Formula & Case & Theory & Remark & Result \\
\hline
polar orthorhombic (Pca21) HfO2 with Sn on 6.25% of the cation sites & (111) film at 0% biaxial strain, one quasi-random Hf30Sn2O64 cell, uniform polarization reversal through the tetragonal structure & r²SCAN+rVV10 & - & V$_{TS}$ per cation 33.36 Å^3; theoretical E$_g$ (at the transition state) 4.75 eV \\
wurtzite ZnO:Sn with 4.17% cation-site substitution and 4.17% of cation sites vacant for charge compensation & stress-free, one quasi-random Zn44Sn2O48 cell, uniform polarization reversal through the layered hexagonal structure & r²SCAN+rVV10 & - & V$_{TS}$ per cation 22.63 Å^3; lattice parameter ratio c/a of the transition-state structure 1.314; theoretical E$_g$ (at the transition state) 1.29 eV \\
polar orthorhombic (Pca21) Hf$_{0.5}$Zr$_{0.5}$O$_2$ with Ce on 12.5% of the cation sites & (111) film at +2% biaxial strain, one quasi-random Hf14Zr14Ce4O64 cell, uniform polarization reversal with oxygen crossing the cation planes, through Pbcm & r²SCAN+rVV10 & - & V$_{TS}$ per cation 34.65 Å^3; theoretical E$_g$ (at the transition state) 2.15 eV \\
wurtzite AlN with In on 12.5% of the cation sites and La on 12.5% of the cation sites & stress-free, one quasi-random Al36In6La6N48 cell, uniform polarization reversal through the layered hexagonal structure & r²SCAN+rVV10 & - & V$_{TS}$ per cation 23.51 Å^3; lattice parameter ratio c/a of the transition-state structure 1.334; theoretical E$_g$ (at the transition state) 1.93 eV \\
wurtzite ZnO:Sc with 12.5% cation-site substitution and 6.25% of cation sites vacant for charge compensation & stress-free, one quasi-random Zn39Sc6O48 cell, uniform polarization reversal through the layered hexagonal structure & r²SCAN+rVV10 & - & V$_{TS}$ per cation 22.81 Å^3; lattice parameter ratio c/a of the transition-state structure 1.311; theoretical E$_g$ (at the transition state) 1.83 eV \\
polar o-HfO$_2$ with 12.5% of the cations replaced by Y, placed by filling adjacent cation planes normal to its b axis in turn, and 3.12% of the O sites vacant for compensation & stress-free, Hf28Y4O62 cell, uniform polarization reversal with oxygen crossing the cation planes, through Pbcm & r²SCAN+rVV10 & - & V$_{TS}$ per cation 33.21 Å^3; theoretical E$_g$ (at the transition state) 3.95 eV \\
polar orthorhombic (Pca21) Hf$_{0.25}$Zr$_{0.75}$O$_2$ with Ti on 6.25% of the cation sites & stress-free, one quasi-random Zr23Hf7Ti2O64 cell, uniform polarization reversal through the tetragonal structure & r²SCAN+rVV10 & - & V$_{TS}$ per cation 33.61 Å^3; theoretical E$_g$ (at the transition state) 3.58 eV \\
Pca21-phase Hf$_{0.5}$Zr$_{0.5}$O$_2$ doped with 3.12% La and 3.12% Gd (cation-site basis) and containing 1.56% compensating O vacancies (O-site basis) & stress-free, one quasi-random Hf15Zr15LaGdO63 cell, lowest unconstrained path found for polarization reversal in 32 formula units & r²SCAN+rVV10 & 4f levels left out & V$_{TS}$ per cation 34.01 Å^3; theoretical E$_g$ (at the transition state) 4.37 eV \\
antipolar o-HfO$_2$ (Pbca) with 18.8% Ho cation substitution compensated by 4.69% vacancies on the O sublattice & stress-free, one quasi-random Hf26Ho6O61 cell & r²SCAN+rVV10 & a more distorted form of the stress-free antipolar phase is lower & volume/cation 34.01 Å^3 \\
polar orthorhombic (Pca21) HfO$_2$ with Sc on 12.5% of the cation sites and compensating vacancies on 3.12% of the O sites & (001) film at -2% biaxial strain, one quasi-random Hf28Sc4O62 cell, lowest unconstrained path found for polarization reversal in 32 formula units & r²SCAN+rVV10 & - & V$_{TS}$ per cation 32.34 Å^3; theoretical E$_g$ (at the transition state) 4.52 eV \\
Cd-doped wurtzite ZnO with Cd on 8.33% of cation sites & (0001) film at +1% biaxial strain, one quasi-random Zn44Cd4O48 cell, lowest unconstrained path found for polarization reversal in 48 formula units & r²SCAN+rVV10 & - & V$_{TS}$ per cation 24.51 Å^3; lattice parameter ratio c/a of the transition-state structure 1.590; theoretical E$_g$ (at the transition state) 1.04 eV \\
cubic rocksalt (B1) ZnO with lithium and aluminum substituting 25% and 25% of the cations, respectively & stress-free, one quasi-random Zn24Li12Al12O48 cell & r²SCAN+rVV10 & - & volume/cation 17.78 Å^3 \\
Sc/Mo co-substituted Pca2₁ ZrO$_2$ (Sc on 6.25% of cation sites, Mo on 3.12% of cation sites) & stress-free, one quasi-random Zr29Sc2MoO64 cell, uniform polarization reversal with oxygen crossing the cation planes, through Pbcm & r²SCAN+rVV10 & - & V$_{TS}$ per cation 32.89 Å^3; theoretical E$_g$ (at the transition state) 2.24 eV \\
layered hexagonal (held flat) AlN with C on 4.17% of the anion sites and O on 4.17% of the anion sites & stress-free, Al48C2N44O2 cell & r²SCAN+rVV10 & - & volume/cation 19.51 Å^3; ratio of lattice constants c/a 1.263 \\
Ga and La co-doped wurtzite AlN (12.5% and 12.5% of cation sites, respectively) & stress-free, one quasi-random Al36Ga6La6N48 cell, uniform polarization reversal through the layered hexagonal structure & r²SCAN+rVV10 & - & V$_{TS}$ per cation 22.53 Å^3; lattice parameter ratio c/a of the transition-state structure 1.327; theoretical E$_g$ (at the transition state) 2.21 eV \\
Be and Zr co-doped wurtzite AlN (16.7% and 16.7% of cation sites, respectively) & stress-free, one quasi-random Al32Be8Zr8N48 cell, lowest unconstrained path found for polarization reversal in 48 formula units & r²SCAN+rVV10 & - & V$_{TS}$ per cation 21.60 Å^3; lattice parameter ratio c/a of the transition-state structure 1.552; theoretical E$_g$ (at the transition state) 2.43 eV \\
polar orthorhombic (Pca2_1) ZrO$_2$, Sr on 3.12% of cation sites, compensating O vacancies on 1.56% of O sites, uncompensated O vacancies on 3.12% of O sites & stress-free, one quasi-random Zr31SrO61 cell, uniform polarization reversal with the polar and spacer layers swapping roles & r²SCAN+rVV10 & - & V$_{TS}$ per cation 34.12 Å^3; theoretical E$_g$ (at the transition state) 1.29 eV \\
polar orthorhombic (Pca21) Hf0.25Zr0.75O2 with Ca on 3.12% of the cation sites and compensating vacancies on 1.56% of the O sites & stress-free, one quasi-random Zr24Hf7CaO63 cell, uniform polarization reversal with oxygen crossing the cation planes, through Pbcm & r²SCAN+rVV10 & - & V$_{TS}$ per cation 33.11 Å^3; theoretical E$_g$ (at the transition state) 3.65 eV \\
non-polar orthorhombic (Pbcn) HfO2 with La on 6.25% of the cation sites and compensating vacancies on 1.56% of the O sites, with the dopants filling adjacent cation planes in turn, normal to the polar phase's b axis & stress-free, Hf30La2O63 cell & r²SCAN+rVV10 & - & volume/cation 36.38 Å^3 \\
polar orthorhombic (Pca21) Hf0.5Zr0.5O2 with Tm on 6.25% of the cation sites and compensating vacancies on 1.56% of the O sites & stress-free, one quasi-random Hf15Zr15Tm2O63 cell, uniform polarization reversal with the polar and spacer layers swapping roles & r²SCAN+rVV10 & the band's highest image may be no saddle; 4f levels left out & V$_{TS}$ per cation 33.77 Å^3; theoretical E$_g$ (at the transition state) 4.14 eV \\
polar orthorhombic (Pca21) HfO$_2$ with Ti on 6.25% of the cation sites & (111) film at -2% biaxial strain, one quasi-random Hf30Ti2O64 cell, uniform polarization reversal with oxygen crossing the cation planes, through Pbcm & r²SCAN+rVV10 & - & V$_{TS}$ per cation 31.54 Å^3; theoretical E$_g$ (at the transition state) 3.52 eV \\
polar orthorhombic (Pca21) Hf$_{0.5}$Zr$_{0.5}$O$_2$ with Sn on 6.25% of the cation sites & clamped to the polar phase's (111) plane at 0% biaxial strain, in its own lowest orientation, one quasi-random Hf15Zr15Sn2O64 cell & r²SCAN+rVV10 & - & volume/cation 33.49 Å^3; average biaxial film stress σ$_f$ (compressive negative) -0.2 GPa \\
polar orthorhombic (Pca21) Hf$_{0.5}$Zr$_{0.5}$O$_2$ with Er on 6.25% of the cation sites and compensating vacancies on 1.56% of the O sites & (001) film at 0% biaxial strain, one quasi-random Hf15Zr15Er2O63 cell, uniform polarization reversal through the tetragonal structure & r²SCAN+rVV10 & 4f levels left out & V$_{TS}$ per cation 33.85 Å^3; theoretical E$_g$ (at the transition state) 4.25 eV \\
polar orthorhombic (Pca21) Hf$_{0.5}$Zr$_{0.5}$O$_2$ with Al on 6.25% of the cation sites and compensating vacancies on 1.56% of the O sites & (001) film at +1% biaxial strain, one quasi-random Hf15Zr15Al2O63 cell, uniform polarization reversal with the polar and spacer layers swapping roles & r²SCAN+rVV10 & - & V$_{TS}$ per cation 33.88 Å^3; theoretical E$_g$ (at the transition state) 3.96 eV \\
polar orthorhombic (Pca21) ZrO$_2$ & clamped to the polar phase's (101) plane at 0% biaxial strain, in its own lowest orientation & r²SCAN+rVV10 & - & volume/cation 33.89 Å^3; average biaxial film stress σ$_f$ (compressive negative) 0.0 GPa \\
t-HfO$_2$:Tm (P42/nmc) with 6.25% Tm on the cation sublattice and 1.56% charge-compensating V_O on the O sublattice & stress-free, one quasi-random Hf30Tm2O63 cell & r²SCAN+rVV10 & - & volume/cation 33.03 Å^3 \\
Mg and Si co-doped wurtzite AlN (8.33% and 8.33% of cation sites, respectively) & (0001) film at 0% biaxial strain, one quasi-random Al40Mg4Si4N48 cell, uniform polarization reversal through the layered hexagonal structure & r²SCAN+rVV10 & - & V$_{TS}$ per cation 18.44 Å^3; lattice parameter ratio c/a of the transition-state structure 1.417; theoretical E$_g$ (at the transition state) 3.86 eV \\
(Zn, Ti) co-doped layered hexagonal GaN with 16.7% Zn and 16.7% Ti on the cation sites, layers held flat & clamped to the wurtzite phase's (0001) plane at 0% biaxial strain, one quasi-random Ga32Zn8Ti8N48 cell & r²SCAN+rVV10 & - & volume/cation 21.90 Å^3; ratio of lattice constants c/a 1.530; average biaxial film stress σ$_f$ (compressive negative) -19.3 GPa \\
antipolar Pbca-HfO$_2$ with 6.25% of the host cations replaced by silicon and 6.25% by titanium & stress-free, one quasi-random Hf28Si2Ti2O64 cell & r²SCAN+rVV10 & - & volume/cation 32.19 Å^3 \\
polar orthorhombic (Pca21) Hf$_{0.25}$Zr$_{0.75}$O$_2$ with Ca on 6.25% of the cation sites and compensating vacancies on 3.12% of the O sites & stress-free, one quasi-random Zr23Hf7Ca2O62 cell, lowest unconstrained path found for polarization reversal in 32 formula units & r²SCAN+rVV10 & - & V$_{TS}$ per cation 33.71 Å^3; theoretical E$_g$ (at the transition state) 3.91 eV \\
HfO$_2$:S in the polar Pca21 orthorhombic phase, 1.56% anion-site substitution & stress-free, Hf32O63S cell & r²SCAN+rVV10 & - & volume/cation 33.38 Å^3; avg. polar displacement of anions vs. ideal fluorite lattice sites 0.300 Å \\
Gd/F co-substituted polar orthorhombic ZrO$_2$, Gd at 12.5% of the cation sublattice and F at 6.25% of the anion sublattice & stress-free, one quasi-random Zr28Gd4O60F4 cell, lowest unconstrained path found for polarization reversal in 32 formula units & r²SCAN+rVV10 & 4f levels left out & V$_{TS}$ per cation 34.98 Å^3; theoretical E$_g$ (at the transition state) 4.46 eV \\